DFT results

one-shot HSE06 on r²SCAN+rVV10 orbitals and geometries predicts that an isolated slab with 8 metal-atom layers built from bulk ferroelectric Pca21 ZrO₂ in the (101) orientation (polar axis: c, adsorbed HF: 1 per face, cell area: 37 Å²) (remark: not checked against measurements; the bare film is only metastable; it may have no barrier to the lower form; sensitive to the arrangement of H; only metastable) has a change in ionisation energy from the bare film (from the bulk band edge, mean of both faces) of 0.93 eV.